DFT results

r2SCAN+rVV10 predicts that a film of PtCoO2(0001) on CuBSe2(110) has a shortest interatomic distance across the interface of 2.01 Å and an interfacial dipole of 0.82 eV.
r2SCAN+rVV10 predicts that a film of Ta4N5(100) on YSi(001) has a work of separation of 2.36 J m⁻², a shortest interatomic distance across the interface of 1.99 Å and a V_CPD of 0.16 eV.
r²SCAN predicts that Pd impurity at the Ni site of the NiSi(101)/Si(111) heterointerface (areal density 0.97 × 10¹⁴ cm⁻²) (remark: a nearly equal site gives another shift; an idealized interface; this method failed its lab check) has an energy of segregation to the interface from within NiSi of -0.16 eV and a dopant-induced shift of the electron Schottky barrier of 0.00 eV.
r²SCAN predicts that the BAs(001)–LaS interface has an areal energy density of the interface of 0.47 J m⁻².
r²SCAN gives Nb3Si on amorphous ZrO2 (remark: a learned potential made the glass; this method failed a lab check: effective work function on HfO₂) an effective metal work function of 3.937 eV.
r2SCAN with HSE06 band edges predicts that the AlP(110)–Au3Zn interface (remark: this method failed its lab check) has an Ec − EF at the interface of 1.00 eV and an EF − Ev at the interface of 1.26 eV.
r2SCAN+rVV10 gives a film of CoAl(110) on Lu2O3(110) a shortest interatomic distance across the interface of 1.90 Å and an interfacial dipole of 2.40 eV.
r2SCAN+rVV10 with HSE06 band edges predicts that a film of GaP(110) on Co3O4(110) has a valence band lineup (film measured from the substrate) of 0.82 eV and a conduction band lineup (film measured from the substrate) of -0.17 eV.